{"compound": "orthorhombic Sr3Mg4Au4", "space_group": "#71", "system": "Pt substituting for Au (PtAu) (9-fold site), 1 out of 12", "method": "r2SCAN+SOC", "near-Fermi-level density of states (DOS, window half-width ≈ 0.4 eV) [states/eV per atom]": 0.446}
{"compound": "tetragonal ordered Hf0.5Ti0.5Rh3", "space_group": "#123", "method": "HISS", "near-Fermi-level density of states (DOS, window half-width ≈ 0.4 eV) [states/eV per atom]": 0.510}